First-principles data

crystal & symmetry & system & method & result \\
\hline
MoWS$_{4}$ & No. 187 & H$_{i}$ & hybrid DFT (HSE06) & (+1/0) thermodynamic transition level above the valence band edge 0.99 eV; (+1/0) thermodynamic transition level below the conduction band edge 0.38 eV; (0/-1) thermodynamic transition level above the valence band edge 1.23 eV; (0/-1) thermodynamic transition level below the conduction band edge 0.14 eV \\
SnLi$_{2}$Se$_{3}$ & No. 9 & Se$_{i}$ & hybrid DFT (HSE06) & (+2/+1) thermodynamic transition level above the valence band edge 0.65 eV; (+2/+1) thermodynamic transition level below the conduction band edge 1.56 eV; (+1/0) thermodynamic transition level above the valence band edge 0.82 eV; (+1/0) thermodynamic transition level below the conduction band edge 1.39 eV \\
AlInCu$_{2}$Se$_{4}$ & No. 121 & Al$_{In}$, in the growth that favours it most & r²SCAN with HSE06 band edges & formation energy with the Fermi level at midgap 0.12 eV \\
CoSc7Cl12 & R-3 & - & DFT (r2SCAN) & calculated band gap E$_{g}$ 0.23 eV \\